DFT results

LDA gives W replacing Mo in hexagonal KMo$_{3}$S$_{3}$ [P6$_{3}$/m] (W doping level: 16.7%) an a-axis length of 8.528 Å, a c-axis length of 4.370 Å, a mean dopant-site bond length (CN = 10) of 2.594 Å and a relative variation of the volume per atom of 0.223 %.
PBE+SOC predicts that the (001) surface of rock-salt PbTe [Fm-3m] (9.8 Å film) (remark: doubtful: it includes the strain energy of another functional's geometry) has a surface energy of 0.2 J/m^2.
LDA gives a free-standing 2D crystal of monoclinic HfZrS$_{2}$Se$_{2}$ [P2/m] (1 ML) a theoretical VBM–CBM gap of 0.5 eV.
PBE gives rhombohedral BeHg$_{2}$Zn$_{2}$Te$_{5}$ [R3m] an a-axis length of 4.425 Å, a c-axis length of 54.79 Å, a mass density of 6.322 g cm⁻³, an average distance from each atom to its closest neighbor of 2.669 Å and a minimum interatomic distance of 2.441 Å.
MACE-MPA-0 (machine-learned potential) predicts that monoclinic Li$_{2}$CS$_{3}$ [C2/c] (remark: doubtful: it relaxed to a cell whose proportions differ from the given one's by over 8%) has a formation energy from the elements of -0.5 eV/atom.
PBEsol gives Zn replacing In (site 1 of 2) in trigonal In$_{2}$GaAlSb$_{4}$ [P3m1] (ε$_{biaxial}$ = -2.4%, strain plane (0001) in the ordered-cell basis, doping level 1/8) an a-axis length of 4.356 Å, a c-axis length of 14.80 Å, a mean dopant-site bond length (CN = 4) of 2.594 Å and a relative variation of the volume per atom of -0.612 %.
Experiment gives bulk ZrO2 (tetragonal, P42/nmc) a band gap of 5.8 eV. HSE06 predicts that the (100) surface of ZrO2 [P42/nmc] (3.6 Å film) has a theoretical VBM–CBM gap of 5.1 eV.
PBE predicts that neutral H in an interstitial position in 4H-Ge (32-atom simulation cell) has a maximum host-atom displacement Δr$_{max}$ of 0.446 Å.
r2SCAN gives Fe replacing Ir in rhombohedral Sr$_{3}$CdIrO$_{6}$ [R$\bar{3}$c] (1 out of 4) (remark: doubtful) a DOS near E$_{F}$ (about ±0.4 eV) of 0.245 states/eV per atom and a spin polarization around the Fermi energy of -75.52 %.
PBE+D3 predicts that a (11$\bar{2}$0)-oriented rhombohedral Li$_{4}$Ag$_{2}$PbBi surface [R3m] (11.8 Å thick film) (remark: doubtful) has a DOS near E$_{F}$ (about ±0.2 eV) of 0.263 states/eV per atom.
In the lab, bulk InF3 (R-3c) shows a band gap of 8.2 eV. LDA gives a (11$\bar{2}$0)-oriented rhombohedral InF$_{3}$ surface [R$\bar{3}$c] (13.5 Å thick film) a theoretical VBM–CBM gap of 2.5 eV.
PBE predicts that Hg replacing Sc (site 3 of 3) in orthorhombic InSc$_{3}$N$_{4}$ [Pmm2] (biaxial ε$_{∥}$ = +2% in (001) ∥ {10-10}_hex of the parent lattice, 1 of every 12) has a substitutional energy of 7.0 eV.
PET-OMAD-S (machine-learned potential) gives a (001)-oriented tetragonal HfGa$_{2}$ surface [I4$_{1}$/amd] (6.3 Å thick film) a surface energy of 1.4 J/m^2.
PBEsol gives a (100)-oriented matlockite PbFCl surface (8.1 Å thick film) an electron affinity of 3.0 eV.
r2SCAN+D3(BJ) predicts that a neutral missing Zn atom (site 3 of 4) in trigonal CdZn$_{2}$O$_{3}$ [P3m1] (48-atom simulation cell) has a theoretical largest E$_{g}$ near the Fermi energy of 0.376 eV and a theoretical E$_{gap}$ (HOMO-LUMO) of 0.000 eV.
r2SCAN gives tetragonal SrSnO3 [I4/mcm] an electron effective mass of 0.30 m0.
PBE predicts that a (11$\bar{2}$0)-oriented α-GeTe surface [R3m] (16.9 Å thick film) has a valence band maximum below the vacuum level of 4.8 eV.
PBE gives a (10$\bar{1}$0)-oriented rhombohedral NiPt surface [R$\bar{3}$m] (3.9 Å thick film) a surface energy of 1.9 J/m^2.
PBE gives a (110)-oriented cubic BN surface (5.1 Å thick film) a valence band maximum below the vacuum level of 6.5 eV.
rev-vdW-DF2 gives Tl4Se3S [Fmm2] a theoretical VBM–CBM gap of 0.0 eV.
AM05 predicts that orthorhombic BaPbO$_{3}$ has a formation energy from the elements of -1.7 eV/atom.
r2SCAN+rVV10 predicts that monoclinic InGa$_{2}$As$_{2}$Sb [Cm] (ε$_{biaxial}$ = -1%, strain plane (001) in the ordered-cell basis) has a theoretical E$_{gap}$ (HOMO-LUMO) of 0.064 eV.
PBE gives Al substituting for Si (site 1 of 12) in SnGe3Si12 [Cm] (1 in 36) a theoretical largest E$_{g}$ near the Fermi energy of 0.375 eV and a theoretical E$_{gap}$ (HOMO-LUMO) of 0.000 eV.
SevenNet-l3i5 (machine-learned potential) gives Cl substituting for C in rock-salt TaC [Fm-3m] (1 in 16) a substitutional energy of 2.6 eV.
LDA predicts that the (11-20) surface of hexagonal MnNiGe [P63/mmc] (4.1 Å film) has a DOS near E$_{F}$ (about ±0.2 eV) of 0.788 states/eV per atom, a spin polarization around the Fermi energy of -36.28 % and a largest atomic spin magnetic moment of 3.621 μ_B.
PBEsol gives PdPt3 [Pm-3m] an atomic volume of 15 Å3/atom.
revTPSS predicts that Hf4N3 [Fmmm] has a DOS near E$_{F}$ (about ±0.4 eV) of 0.443 states/eV per atom.
PBE+D3(BJ) predicts that Pt4TeSSe6 [Pm] has an average nearest-neighbor distance around S (CN = 3) of 2.443 Å and an average nearest-neighbor distance around Te (CN = 3) of 2.635 Å.
PBEsol predicts that a (001)-oriented tetragonal ScAg$_{2}$ surface [I4/mmm] (17.9 Å thick film) has a DOS near E$_{F}$ (about ±0.2 eV) of 0.661 states/eV per atom.
PBE0 predicts that triclinic Bi$_{2}$V$_{2}$O$_{7}$Cl [P1] (near configuration) (remark: doubtful) has a theoretical largest E$_{g}$ near the Fermi energy of 3.022 eV.
PET-OMat-S+D3(BJ) (machine-learned potential) gives ZnAl2Se4 [I-4] a formation energy from the elements of -0.8 eV/atom.
PBE0@PBE predicts that a (001)-oriented monoclinic BiS$_{2}$ surface [C2/m] (22.0 Å thick film) has an electron affinity of 3.4 eV.